Calculated properties

formula & symmetry & case & theory & remark & density of states within about 0.4 eV of the Fermi level [states/eV per atom] \\
\hline
Y₄SiAsS₂ & P2/m & In_Si, 1 in 4 & r2SCAN+rVV10 & - & 0.249 \\
Y6Ge3Se2Te & C2/m & neutral Se vacancy, 36-atom cell & r2SCAN+D3(BJ)-ATM & - & 0.229 \\
NbPd5Ag2 & Fmmm & - & MGGAC & - & 0.461 \\
Ta₃MoAsP₃ & Amm2 & neutral Asᵢ, 24-atom cell & HSE06 & doubtful: the average over energy may be far from the value at the Fermi level itself, and can even change the other way & 0.302 \\
Si₄Sn₃Ge & P4̄3m & - & LDA & - & 0.032 \\
Ca₃Ir₂Si₄ & C2/m & neutral Ir_Si (next to 3 Ir), 27-atom cell & HSE06 & - & 0.350 \\
Sr₂Pd₄GeAs₃ & P4̄m2 & neutral v_Pd (site 3 of 3), 30-atom cell & HISS & - & 0.390 \\
CrMn₂C & Cmcm & neutral v_C, 24-atom cell & vdW-DF-C09 & - & 0.981 \\